Relaxed structures from a DFT study of the aqueous cleavage of the Si-O bond of Si(OSiH3)(OH)2-OH (a cluster model of SiO2) by OH⁻; 3 further explicit waters

They can include metastable forms and fragments. Learned potentials proposed many of the starting structures.

The reactants' complex (13 H, 8 O and 2 Si atoms, charge -1, singlet), relaxed in B3LYP-D4 in a continuum of water:
23
pbc="F F F"
O 1.937 0.107 1.786
Si 0.549 -0.413 1.065
O -0.545 0.716 0.811
O 0.983 -1.1 -0.395
Si 0.548 -0.927 -1.969
O 0.069 -1.644 2.051
O 2.845 2.381 0.529
O 0.318 2.872 -0.374
O -2.911 -0.154 0.135
O -2.365 -2.606 1.193
H 2.341 0.91 1.375
H -1.997 0.221 0.363
H -0.881 -1.277 -2.171
H 1.387 -1.843 -2.778
H 0.764 0.467 -2.436
H -0.788 -2.065 1.796
H 3.417 2.158 -0.221
H 0.248 2.714 -1.328
H -0.059 2.035 0.059
H 1.974 2.633 0.122
H -2.943 -0.173 -0.833
H -2.648 -1.766 0.743
H -2.245 -3.247 0.477

The products' complex (13 H, 8 O and 2 Si atoms, charge -1, singlet), relaxed in B3LYP-D4 in a continuum of water:
23
pbc="F F F"
O 1.371 0.666 2.144
Si 0.203 -0.036 1.216
O -0.658 -0.912 2.317
O -0.792 1.194 0.68
Si -1.5 1.626 -0.737
O -0.937 -2.481 -1.196
O 0.741 -0.867 -0.031
O 3.151 1.992 0.51
O -2.559 -2.403 0.994
O 2.354 0.453 -1.6
H 2.042 1.182 1.635
H -1.385 -1.456 1.927
H -2.279 2.865 -0.499
H -0.484 1.888 -1.787
H -2.417 0.563 -1.22
H -0.5 -3.34 -1.29
H -0.246 -1.871 -0.77
H 2.877 2.91 0.364
H 2.91 1.515 -0.327
H -3.339 -1.873 0.77
H -2.052 -2.489 0.145
H 1.795 0.953 -2.213
H 1.705 -0.081 -1.031

An intermediate (13 H, 8 O and 2 Si atoms, charge -1, singlet), relaxed in B3LYP-D4 in a continuum of water:
23
pbc="F F F"
O -1.466 1.74 0.495
Si -1.212 0.126 -0.172
O -1.016 -0.514 1.394
O -0.893 -1.475 -0.861
Si -0.104 -2.047 -2.16
O -2.766 0.15 -0.842
O 0.139 0.732 -1.015
O 1.499 0.157 2.46
O 0.608 2.819 1.924
O 2.628 -0.004 -0.1
H -2.273 1.813 1.022
H -0.906 -1.475 1.36
H 1.377 -2.002 -2.002
H -0.444 -1.31 -3.41
H -0.485 -3.471 -2.36
H -2.974 -0.677 -1.299
H 0.226 1.694 -0.934
H 0.588 -0.093 2.185
H 2.018 0.041 1.632
H 1.045 1.989 2.21
H -0.166 2.482 1.404
H 1.748 0.216 -0.493
H 2.83 -0.891 -0.435
